Simulation summary

BiCsF6Pd [Cm] by DFT (r2SCAN) => energy of formation -2.28 eV/atom
Pr(NO3)3·6H2O [P-1] by hybrid DFT (HSE06) (remark: 4f levels left out) => calculated least direct gap 5.36 eV
RhTiZn [P-3m1] by DFT (r2SCAN) => colour CIELAB (L*) 76, colour CIELAB (a*) 3, colour CIELAB (b*) 3, colour CIELAB (C*) 4
GdMo16O44 [P1] by r2SCAN+U => other spins edge below the valence band top 0.56 eV, other spins edge above the conduction band bottom 0.07 eV
Ca2Cu4InGa3 [P-4m2] by DFT (r2SCAN) => reflectance (450 nm) 65 %, reflectance (550 nm) 72 %, reflectance (633 nm) 70 %, reflectance (650 nm) 69 %
BeCeCsSe4 [P21/m] by r2SCAN+rVV10 => net moment 0.02 μB/atom
AmBr3K [Cmcm] by r2SCAN+rVV10 shifted to the HSE06 gap => calculated onset above band gap 0.05 eV, onset of direct absorption at 10 per μm 3.25 eV, direct absorption at 589 nm 0.00 per μm, efficiency of an ideal solar cell 0.5 μm thick by direct absorption 18.5 %
barium copper sulfur fluoride (BaCuSF) [P4/nmm] by DFT (r2SCAN) => bulk modulus 67 GPa
Ge2Ir3Sc3Si [P-62m] by DFT (r2SCAN) => interband ε2 (3 eV) 16, interband ε2 (5 eV) 11
Ba2OS3Ta [Immm] by DFT (r2SCAN) => energy of formation -2.25 eV/atom
AuF6Na [R-3] by hybrid DFT (HSE06) => calculated least direct gap 4.54 eV, calculated band gap with spin-orbit coupling 4.50 eV, calculated least direct gap with spin-orbit coupling 4.50 eV
NiPt6Zn [P4/mmm] by DFT (r2SCAN) => electrons per atom (filled shells, Ni 3d) 8.7, band centre from the Fermi level (filled shells, Ni 3d) -2.03 eV, electrons per atom (filled shells, Pt 5d) 9.0, band centre from the Fermi level (filled shells, Pt 5d) -3.52 eV, electrons per atom (filled shells, Zn 3d) 10, band centre from the Fermi level (filled shells, Zn 3d) -7.29 eV